Relaxed structures from a DFT study of the gas-phase protolysis Ti(OH)2Cl2 + H2O → Ti(OH)3Cl + HCl

They can include metastable forms and fragments. Learned potentials proposed many of the starting structures.

A free molecule (2 Cl, 2 H, 2 O and 1 Ti atoms, singlet), relaxed in ωB97X-D3(BJ):
7
pbc="F F F"
Ti -0.129 0.114 0.033
Cl -0.143 1.615 1.636
Cl -2.02 0.299 -1.07
O 0.032 -1.51 0.711
H -0.504 -2.016 1.332
O 1.245 0.376 -1.048
H 1.52 1.121 -1.594

A free molecule (1 Cl, 3 H, 3 O and 1 Ti atoms, singlet), relaxed in ωB97X-D3(BJ):
8
pbc="F F F"
Ti -0.298 -0.037 0.091
Cl -2.411 -0.293 0.733
O 0.006 -1.035 -1.353
H 0.118 -0.828 -2.286
O 0.787 -0.548 1.41
H 1.339 -1.325 1.543
O -0.005 1.678 -0.294
H 0.463 2.388 0.156

The reactants' complex (2 Cl, 4 H, 3 O and 1 Ti atoms, singlet), relaxed in ωB97X-D3(BJ):
10
pbc="F F F"
Ti 0.261 0.145 -0.495
Cl 0.876 1.832 0.866
Cl -1.908 0.107 -1.106
O 1.074 -1.418 -0.268
H 0.875 -1.974 0.497
O 0.985 0.696 -2.003
H 0.874 1.482 -2.549
O -0.757 -0.544 1.542
H -1.707 -0.508 1.358
H -0.574 0.182 2.158
